{"formula": "amorphous SiO2 with 4.1 OH/nm²", "case": "MoF6 adsorbed on a full inhibitor layer of (dimethylamino)trimethylsilane (bound by SiMe3(NMe2) + H* → SiC3H9* + C2H7N; 2.8 per nm²), less one molecule per cell,, lateral cell area: 1.45 nm²", "xc": "transition-state theory on r2SCAN+rVV10", "remark": "not checked against measurements; one patch of a glass that a learned potential made; the slab has a lower form; with estimated vibrations", "log10 of the rate constant of molecular desorption in s⁻¹ (250 °C)": 12.7}